{"formula": "freestanding (011)-oriented HfO2 thin film 6 cation layers thick, cut from the ferroelectric orthorhombic Pca2_1 phase", "case": "c-axis polarization, 37 Å² cell, 3 H2O added to each surface, 1 H⁺ relocated from the positively poled to the negatively poled surface", "xc": "r2SCAN+rVV10", "remark": "not checked against measurements", "specific surface energy (mean of both faces, relative to the crystal and free H2O at 0 K) [J/m^2]": -0.09, "relative energy (references: bulk monoclinic P21/c and free H2O, 0 K) [meV per cation]": 9.0, "ΔE_bulk of the parent phase relative to the m-phase (P21/c) [meV per cation]": 44.8, "E_ads(H2O) per cell vs. the bare slab (negative = favourable) [eV]": -10.758}